{"compound": "TaS5", "space_group": "P21/m", "method": "HSE06 + SOC", "number density of carriers of each sign without doping at 300 K [cm⁻³]": 4.2e+21, "number density of carriers of each sign without doping at 600 K [cm⁻³]": 4.2e+21, "number density of carriers of each sign without doping at 900 K [cm⁻³]": 4.2e+21}
{"compound": "Ag2HgGeS4", "space_group": "I-42m", "method": "HSE06 + SOC", "number density of carriers of each sign without doping at 900 K [cm⁻³]": 2.6e+16}
{"compound": "La3CuSnSe7", "space_group": "P63", "method": "r²SCAN + SOC", "number density of carriers of each sign without doping at 900 K [cm⁻³]": 1.8e+16}
{"compound": "titanium aluminum carbide 312", "space_group": "P63/mmc", "method": "HSE06 + SOC", "number density of carriers of each sign without doping at 300 K [cm⁻³]": 7.9e+21, "number density of carriers of each sign without doping at 600 K [cm⁻³]": 7.9e+21, "number density of carriers of each sign without doping at 900 K [cm⁻³]": 8e+21}
{"compound": "In8As7P", "space_group": "F-43m", "method": "r²SCAN + SOC", "remark": "The undoped crystal's own electrons and holes change the coefficient by 10 μV/K or more up to 10¹⁸ per cm³ at 300 K, up to 10¹⁹ at 600 K and up to 10¹⁹ at 900 K, and the second set's often at heavier doping and lower temperature too. Those values, of which some even have their sign reversed, hang on the gap, and on giving electrons and holes the same relaxation time. r2SCAN usually makes a gap too narrow. HSE06 gives these bands a gap of 0.47 eV", "number density of carriers of each sign without doping at 300 K [cm⁻³]": 4.2e+16, "number density of carriers of each sign without doping at 600 K [cm⁻³]": 6.1e+17, "number density of carriers of each sign without doping at 900 K [cm⁻³]": 2.2e+18}
{"compound": "As2TeSe2", "space_group": "R-3m", "method": "HSE06 + SOC", "number density of carriers of each sign without doping at 300 K [cm⁻³]": 5.5e+14, "number density of carriers of each sign without doping at 600 K [cm⁻³]": 3.1e+17, "number density of carriers of each sign without doping at 900 K [cm⁻³]": 4e+18}
{"compound": "C20H12FeN8Pt", "space_group": "P-1", "method": "r²SCAN + SOC", "number density of carriers of each sign without doping at 900 K [cm⁻³]": 6.2e+16}
{"compound": "ErAgGe", "space_group": "P-62m", "method": "HSE06", "number density of carriers of each sign without doping at 300 K [cm⁻³]": 1.4e+20, "number density of carriers of each sign without doping at 600 K [cm⁻³]": 1.9e+20, "number density of carriers of each sign without doping at 900 K [cm⁻³]": 2.6e+20}
{"compound": "Li6AsS5I", "space_group": "Cc", "method": "r²SCAN + SOC", "number density of carriers of each sign without doping at 900 K [cm⁻³]": 3.2e+15}
{"compound": "Ag2GeP2", "space_group": "I-42d", "method": "HSE06 + SOC", "number density of carriers of each sign without doping at 300 K [cm⁻³]": 9.4e+16, "number density of carriers of each sign without doping at 600 K [cm⁻³]": 1.5e+18, "number density of carriers of each sign without doping at 900 K [cm⁻³]": 5e+18}
{"compound": "Cu2Te2Se5", "space_group": "C2/m", "method": "r²SCAN + SOC", "remark": "The undoped crystal's own electrons and holes change the coefficient by 10 μV/K or more up to 10²¹ per cm³ at 300 K, up to 10²¹ at 600 K and up to 10²¹ at 900 K, and the second set's often at heavier doping and lower temperature too. Those values hang on the overlap, and on giving electrons and holes the same relaxation time. r2SCAN can close a real gap", "number density of carriers of each sign without doping at 300 K [cm⁻³]": 1.8e+20, "number density of carriers of each sign without doping at 600 K [cm⁻³]": 3.2e+20, "number density of carriers of each sign without doping at 900 K [cm⁻³]": 5e+20}
{"compound": "Hf3Ni4Sb4", "space_group": "I-42m", "method": "HSE06 + SOC", "number density of carriers of each sign without doping at 600 K [cm⁻³]": 4.3e+16, "number density of carriers of each sign without doping at 900 K [cm⁻³]": 1.3e+18}
{"compound": "BaNbO3", "space_group": "P63/mmc", "method": "HSE06 + SOC", "number density of carriers of each sign without doping at 600 K [cm⁻³]": 4.1e+16, "number density of carriers of each sign without doping at 900 K [cm⁻³]": 1.2e+18}
{"compound": "Bi2Se2S", "space_group": "R-3m", "method": "HSE06 + SOC", "number density of carriers of each sign without doping at 300 K [cm⁻³]": 7.6e+16, "number density of carriers of each sign without doping at 600 K [cm⁻³]": 1.2e+18, "number density of carriers of each sign without doping at 900 K [cm⁻³]": 5.6e+18}
{"compound": "IrAl3", "space_group": "P63/mmc", "method": "r²SCAN + SOC", "remark": "The undoped crystal's own electrons and holes change the coefficient by 10 μV/K or more up to 10²¹ per cm³ at 300 K, up to 10²¹ at 600 K and up to 10²¹ at 900 K, and the second set's often at heavier doping and lower temperature too. Those values, of which some even have their sign reversed, hang on the overlap, and on giving electrons and holes the same relaxation time. HSE06 gives these bands no gap", "number density of carriers of each sign without doping at 300 K [cm⁻³]": 2.3e+21, "number density of carriers of each sign without doping at 600 K [cm⁻³]": 2.3e+21, "number density of carriers of each sign without doping at 900 K [cm⁻³]": 2.3e+21}
{"compound": "Ca6Ge2NF", "space_group": "Fm-3m", "method": "HSE06 + SOC", "number density of carriers of each sign without doping at 300 K [cm⁻³]": 1.5e+13, "number density of carriers of each sign without doping at 600 K [cm⁻³]": 3.2e+16, "number density of carriers of each sign without doping at 900 K [cm⁻³]": 6e+17}